{"compound": "Zn2(CO3)S", "space_group": "P2_1/c", "method": "r2SCAN+rVV10", "average volume per atom [Å³/atom]": 13.4}
{"compound": "intermetallic ScTi2Mn", "space_group": "Cmcm", "method": "r²SCAN", "average volume per atom [Å³/atom]": 18.6}